Computed values

Q: What does r2SCAN meta-GGA give for Al2Cu3FeHf2 [#156]?
A: The electron occupation of the 5d subshell per hafnium atom is 3.2, the Hf 5d-band center vs. EF (occupied states) is -2.36 eV, the electron occupation of the 3d subshell per iron atom is 6.9, the Fe 3d-band center vs. EF (occupied states) is -1.62 eV, the electron occupation of the 3d subshell per copper atom is 9.6 and the Cu 3d-band center vs. EF (occupied states) is -3.76 eV.

Q: What does r2SCAN meta-GGA give for C3Fe2La [#63]?
A: The electron occupation of the 2p subshell per carbon atom is 3.2 and the C 2p-band center vs. EF (occupied states) is -4.61 eV.

Q: What does r²SCAN+rVV10 give for CsUSe2 [R-3m]?
A: The electron occupation of the 5p subshell per cesium atom is 6.0, the Cs 5p-band center vs. EF (occupied states) is -10.26 eV, the electron occupation of the 6d subshell per uranium atom is 2.0, the electron occupation of the 5f subshell per uranium atom is 3.1, the U 5f-band center vs. EF (occupied states) is -0.66 eV and the electron occupation of the 4p subshell per selenium atom is 4.7.

Q: What does r2SCAN meta-GGA give for Fe3Sn2Ti2 [#160]?
A: The electron occupation of the 3d subshell per titanium atom is 2.9, the Ti 3d-band center vs. EF (occupied states) is -1.68 eV, the electron occupation of the 3d subshell per iron atom is 6.8, the Fe 3d-band center vs. EF (occupied states) is -2.44 eV, the electron occupation of the 5s subshell per tin atom is 1.4 and the Sn 5s-band center vs. EF (occupied states) is -8.27 eV.

Task: estimate the r2SCAN meta-GGA result for TaP2 [C2/m].
Answer: electron occupation of the 5d subshell per tantalum atom 4.1, Ta 5d-band center vs. EF (occupied states) -3.26 eV, electron occupation of the 3p subshell per phosphorus atom 3.5 and P 3p-band center vs. EF (occupied states) -3.70 eV

Task: estimate the r²SCAN+rVV10 result for BaYSe2 [R-3m].
Answer: electron occupation of the 5p subshell per barium atom 6.0, Ba 5p-band center vs. EF (occupied states) -14.50 eV, electron occupation of the 4d subshell per yttrium atom 2.1, electron occupation of the 4p subshell per selenium atom 5.0 and Se 4p-band center vs. EF (occupied states) -4.44 eV

Q: What does r2SCAN meta-GGA give for Y4Zn3Sn [R-3m]?
A: The electron occupation of the 5p subshell per tin atom is 3.3 and the Sn 5p-band center vs. EF (occupied states) is -2.40 eV.

Task: estimate the r²SCAN+U+rVV10 result for Br16Mn3Sn5 [#8].
Answer: electron occupation of the 3d subshell per manganese atom 5.2, normalized first moment of the occupied Mn 3d projected density of states about the VBM -3.82 eV, electron occupation of the 5s subshell per tin atom 2.0, normalized first moment of the occupied Sn 5s projected density of states about the VBM -5.02 eV, electron occupation of the 5p subshell per tin atom 1.5 and electron occupation of the 4p subshell per bromine atom 5.4